{"compound": "TiTeSe2", "space_group": "Pm", "method": "HSE12s", "calculated band gap [eV]": 0.00}
{"compound": "Yb2NiPdSb2", "space_group": "P-4m2", "system": "with the lattice vectors of Yb2PdPtSb2", "method": "HSEsol", "calculated band gap [eV]": 0.00}
{"compound": "Cs3Na6SbAs2O12", "space_group": "I222", "method": "TASK", "calculated band gap [eV]": 4.79}
{"compound": "Ni4P2O9", "space_group": "Pnma", "method": "DFT-HSE06", "calculated band gap [eV]": 3.60}
{"compound": "Mg3La3NiPd2", "space_group": "P-62m", "method": "HISS+SOC", "calculated band gap [eV]": 0.00}
{"compound": "Ti2V2Cu3", "space_group": "P3m1", "method": "HISS", "calculated band gap [eV]": 0.00}
{"compound": "Ir2Ni", "space_group": "P-3m1", "system": "ε_biax = +1.5% in the (11-20) plane", "method": "DFT-HSE06", "calculated band gap [eV]": 0.00}
{"compound": "GaVO4 (gallium vanadate)", "space_group": "P2/c", "system": "with the lattice vectors of GaTaO4", "method": "DFT-HSE06", "calculated band gap [eV]": 2.72}